- monoclinic Na14Al4O13 (space group P2_1/c): r²SCAN formation enthalpy -2.2 eV per atom